Computed values

Sn4PbGeTe6 (C2/m, No. 12) | PBE (remark: doubtful: it includes the strain energy of another functional's geometry) | ΔH_mix relative to Sn2GeTe3 (P-3m1) and Sn2PbTe3 (P-3m1): 6.313 meV atom⁻¹